PET-MAD-S 1.6 (machine-learned potential) gives RuPdSi4 (R-3m, #166) a formation energy of -0.28 eV/atom.

DFT-HSE06 predicts that Ba2Ir2AlIn7 (P2/m) has a formation energy of -0.53 eV/atom.

vdW-DF-cx gives Y2Ni2Ga (Immm) (remark: doubtful: it includes the strain energy of another functional's geometry) a formation energy of -0.58 eV/atom.

PET-OMat-S (machine-learned potential) predicts that Hf6In5Sb (Cmmm, #65) has a formation energy of -0.17 eV/atom.

rev-vdW-DF2 gives a sheet of BiInSb2Te6 (Pm) (1 layer) a formation energy of -0.11 eV/atom.

PET-MAD-S 1.6 (machine-learned potential) predicts that Rb2InBiBrCl5 (P1) has a formation energy of -1.58 eV/atom.

vdW-DF2 predicts that Co8Pt3 (C2/m) (remark: doubtful: it includes the strain energy of another functional's geometry) has a formation energy of 0.03 eV/atom.

GAM predicts that Ca2ZrSnP2N2 (P2/m, #10) has a formation energy of -0.16 eV/atom.